| Compound | Case | Theory | Remark | Result |
|---|---|---|---|---|
| Mo(110)-(2×1)-O (θ = 1/2, 3-fold hollow sites) | C atom (in C2H6N; bonded to 3 H and N; one of 2 alike) of reacted ZrCp(NMe2)3 (split into C9H17N2Zr (on Mo and O) and C2H6N (on Mo)), coverage 0.89 × 10¹⁴ cm⁻² | RPBE ΔSCF on r²SCAN+rVV10 geometries | not checked against measurements; other products may be lower | C 1s core-electron binding energy shift ΔCEBE relative to C with 3 H and N as bonded neighbours in ZrCp(NMe2)3 vapour, after adding the work function of the surface without the adsorbate -0.62 eV |
| Ge | C–F complex (C_Ge–F_i), at the measured lattice, charge +1, atom: C with 4 Ge at 2.03 to 2.11 Å, part of the defect | HSE06 ΔSCF on r²SCAN geometries | such values missed their lab check; one k-point can split like atoms by about 0.3 eV | C 1s binding energy minus that of carbon substituting for germanium in charge state 0 0.15 eV |
| Ru(0001) slab with an ordered (2×2) overlayer of O adatoms in threefold hcp positions (¼ monolayer) | C atom (bonded to H and 2 C, and to Ru of the surface; C-C 1.42 to 1.46 Å, C-surface Ru 2.36 Å) of intact adsorbed thiophene, coverage 0.99 × 10¹⁴ cm⁻² | r²SCAN ΔSCF on r²SCAN+rVV10 geometries | not checked against measurements; partly dissociated, with a bond stretched by over 18%; a bond of the surface opens | core-level C 1s binding-energy shift (relative to C bonded to H and 2 C in gaseous thiophene, after adding the adsorbate-free surface's work function) -0.80 eV; initial-state part of the C 1s shift (relative to C bonded to H and 2 C in gaseous thiophene, after adding the adsorbate-free surface's work function) 2.29 eV; final-state (screening) part of the C 1s shift (relative to C bonded to H and 2 C in gaseous thiophene, after adding the adsorbate-free surface's work function) -3.09 eV |
| clean Si(100)-p(2×2) with buckled dimers | C atom (bonded to 3 H and Si; one of 3 alike) of intact adsorbed SiMe3Cl, coverage 0.85 × 10¹⁴ cm⁻² | r²SCAN ΔSCF on r²SCAN+rVV10 geometries | not checked against measurements; at best metastable, as a reacted form is lower | C 1s CLS (ref.: C bonded to 3 H and 1 Si in gas-phase TMSCl) -0.28 eV; initial-state part of the C 1s shift (relative to C bonded to 3 H and Si in gaseous SiMe3Cl) 1.22 eV; final-state (screening) part of the C 1s shift (relative to C bonded to 3 H and Si in gaseous SiMe3Cl) -1.50 eV |
| hydroxylated m-ZrO2(-111) at a bridging OH coverage of 4.5 nm⁻² | C atom (in CH3O3S; bonded to 3 H and S) of reacted MeSO3H (split into CH3O3S (on Zr) and H (on O)), coverage 0.75 × 10¹⁴ cm⁻² | PBEsol ΔSCF on r²SCAN+rVV10 geometries | not checked against measurements; other products may be lower | E_B(C 1s) − E_B(C 1s, C bonded to 3 H and S in gas-phase MeSO3H) -1.05 eV |
| (101) face of alpha-cristobalite SiO2 carrying 4.9 hydroxyls per square nanometre as single silanols | C atom (in C4H10AlO4; bonded to H, O and 2 C) of the adsorbed product of the step O-AlMe(OiPr)* + O3 → O-Al(OiPr)(CH2-OOOH)* (earlier: AlMe2(OiPr) monomer binds at O-H and loses Me as CH4), coverage 0.61 × 10¹⁴ cm⁻² | r²SCAN ΔSCF on r²SCAN+rVV10 geometries | not checked against measurements; the product may have lower forms | C 1s binding energy shift relative to C bonded to H, O and 2 C in gas-phase AlMe2(OiPr) -0.01 eV; initial-state part of the C 1s shift (relative to C bonded to H, O and 2 C in gaseous AlMe2(OiPr)) 0.59 eV; final-state (screening) part of the C 1s shift (relative to C bonded to H, O and 2 C in gaseous AlMe2(OiPr)) -0.60 eV |
| hydroxylated monoclinic HfO2(-111) surface (2.3 terminal OH/nm², 2.3 bridging OH/nm²) | C atom (bonded to 3 C) of intact adsorbed benzaldehyde, coverage 0.76 × 10¹⁴ cm⁻² | r²SCAN ΔSCF on r²SCAN+rVV10 geometries | not checked against measurements | core-level C 1s binding-energy shift (relative to C bonded to 3 C in gaseous benzaldehyde) 0.05 eV; initial-state part of the C 1s shift (relative to C bonded to 3 C in gaseous benzaldehyde) 1.12 eV; final-state (screening) part of the C 1s shift (relative to C bonded to 3 C in gaseous benzaldehyde) -1.07 eV |
| bare (100) face of TiN | C atom (bonded to 2 H, N and C) of intact adsorbed BuNH2, coverage 0.86 × 10¹⁴ cm⁻² | RPBE ΔSCF on r²SCAN+rVV10 geometries | not checked against measurements; the hole is probably overscreened in this small cell | core-level C 1s binding-energy shift (relative to C bonded to 2 H, N and C in gaseous BuNH2, after adding the adsorbate-free surface's work function) -1.28 eV |
| bare (110) face of RuAl | C atom (bonded to 3 H and C, and to Ru of the surface) of intact adsorbed acetylacetone (enol), coverage 1.00 × 10¹⁴ cm⁻² | PBEsol ΔSCF on r²SCAN+rVV10 geometries | not checked against measurements | core-level C 1s binding-energy shift (relative to C bonded to 3 H and C in gaseous Hacac, 1.50 Å from its heavy neighbour, after adding the adsorbate-free surface's work function) -1.06 eV |
| distorted, bare (100) slab of cubic TaN | C atom (in C3H5O2; bonded to 2 H and 2 C) of reacted EtCOOH (split into C3H5O2 (on Ta) and H (on Ta)), coverage 0.65 × 10¹⁴ cm⁻² | r²SCAN ΔSCF on r²SCAN+rVV10 geometries | not checked against measurements; the thin slab distorts; the surface is metastable, as it has a lower form; the slab is probably too thin, so it may be 0.4 eV off; other products may be lower; the hole is probably overscreened in this small cell | core-level C 1s binding-energy shift (relative to C bonded to 2 H and 2 C in gaseous EtCOOH, after adding the adsorbate-free surface's work function) -1.76 eV; final-state (screening) part of the C 1s shift (relative to C bonded to 2 H and 2 C in gaseous EtCOOH, after adding the adsorbate-free surface's work function) -1.73 eV |
| pristine platinum (111) substrate | C atom (in C3H9Si; bonded to 3 H and Si; one of 3 alike) of the adsorbed product of the step SiMe3(NMe2) → SiMe3* + NMe2*, coverage 0.94 × 10¹⁴ cm⁻² | RPBE ΔSCF on r²SCAN+rVV10 geometries | not checked against measurements; the program warned about the relaxation's electronic state; the product may have lower forms | C 1s core-electron binding energy shift (ΔCEBE) from C with 3 H and one Si as bonded neighbours in an isolated DMATMS molecule, adsorbate-free work function added -0.95 eV |
| hydroxyl-terminated α-Al2O3(0001) at a bridging OH coverage of 15.3 nm⁻² | C atom (bonded to H, 2 C and Mg; one of 5 alike) of intact adsorbed MgCp2, coverage 0.73 × 10¹⁴ cm⁻² | PBEsol ΔSCF on r²SCAN+rVV10 geometries | not checked against measurements; partly dissociated, with a bond stretched by over 18% | C 1s core-level shift (CLS) referenced to the C atom with H, 2 C and Mg neighbors in an isolated MgCp2 molecule -2.17 eV |